Computed values

crystal; case; method; remark; result
α-cristobalite SiO2(101) slab bearing 4.9 single silanols (≡Si-OH) per square nanometer of surface; band of the O-H stretch of hydrogen-bonded OH bonded to Si (one mode per cell) at the reacting site after the step O-MoCl4* + H2O → O-MoCl3(OH)* + HCl (earlier: MoCl5 binds at O-H and loses Cl as HCl), 1.6 nm² cell; rev-vdW-DF2; the product may have lower forms; average length of the stretching bonds 0.982 angstrom
Si(100)-(2×1), with one H on each dimer atom; band of the symmetric Mo-O stretch of O bonded to Mo (one mode per cell) at the reacting site after the step Si-H* + MoO2Cl2 → Si-MoO2Cl* + HCl, 1.2 nm² cell; r2SCAN+rVV10; the product may have lower forms; "average length of the stretching bonds 1.686 angstrom; interatomic force constant along the bond axis, from the Cartesian Hessian 49.2 eV/Å²"